[r²SCAN+U] FeGa2(PO4)3 (space group C2), at 300 K: a-axis phonon thermal conductivity κ_ph = 3.0 W m-1 K-1, κ_L,b = 3.0 W m-1 K-1, κ_L,c = 4.6 W m-1 K-1
[r2SCAN meta-GGA] calcite (CaCO3), 300 K: a-axis phonon thermal conductivity κ_ph = 3.7 W m-1 K-1, κ_L,b = 3.7 W m-1 K-1, κ_L,c = 4.0 W m-1 K-1; vs measured: thermal conductivity = 4.6 W/(m K) (calcite, single crystal, in the basal plane, 273 K), thermal conductivity = 5.39 W/(m K) (calcite, single crystal, along c, 273 K)
[r²SCAN+U] Y3Al3Cr2O12 (space group Ia-3d, no. 230), 600 K: lattice thermal conductivity = 5.2 W m-1 K-1, phonon thermal conductivity κ_ph in grains of size 100 nm = 3.6 W m-1 K-1, phononic thermal diffusivity = 1.5 mm²/s
[r2SCAN meta-GGA] Ca4DyO(BO3)3 (space group Cm, no. 8), 300 K: κ_L,b = 1.5 W m-1 K-1, κ_L,c = 2.1 W m-1 K-1
[r2SCAN meta-GGA] KLuP2O7 (space group P21/c, no. 14), 300 K: lattice thermal conductivity = 0.86 W m-1 K-1, isotopically pure lattice thermal conductivity = 0.86 W m-1 K-1, phononic thermal diffusivity = 0.47 mm²/s, heat-capacity-weighted anharmonic linewidth-to-frequency ratio in percent = 4.7
[r²SCAN+rVV10] SiH (space group P-3m1), at 300 K: κ_L,c = 4.0 W m-1 K-1
[r2SCAN meta-GGA] KAlP4O12 (space group C2/m, no. 12), 300 K: lattice thermal conductivity = 2.1 W m-1 K-1, isotopically pure lattice thermal conductivity = 2.1 W m-1 K-1, phonon thermal conductivity κ_ph in grains of size 100 nm = 1.9 W m-1 K-1, phononic thermal diffusivity = 1.2 mm²/s, heat-capacity-weighted anharmonic linewidth-to-frequency ratio in percent = 2.1
[r2SCAN meta-GGA] Tl3PO4 (space group P63, no. 173), 300 K: lattice thermal conductivity = 0.78 W m-1 K-1, isotopically pure lattice thermal conductivity = 0.78 W m-1 K-1, phonon thermal conductivity κ_ph in grains of size 100 nm = 0.65 W m-1 K-1, phononic thermal diffusivity = 0.48 mm²/s, heat-capacity-weighted anharmonic linewidth-to-frequency ratio in percent = 4.4
[r²SCAN+U+rVV10] MnMoTeO6 (space group P21212), at 300 K: κ_L,b = 3.1 W m-1 K-1
[r2SCAN meta-GGA] YCu3(OH)6Cl3 (space group P-3m1, no. 164), 300 K: κ_L,c = 1.2 W m-1 K-1
[r2SCAN meta-GGA] CaMg2(PO4)2 (space group P-3), at 300 K: a-axis phonon thermal conductivity κ_ph = 3.5 W m-1 K-1, κ_L,b = 3.5 W m-1 K-1, κ_L,c = 3.2 W m-1 K-1
[r²SCAN+U] LaMn3Ga4O12 (space group Im-3), at 600 K: lattice thermal conductivity = 5.3 W m-1 K-1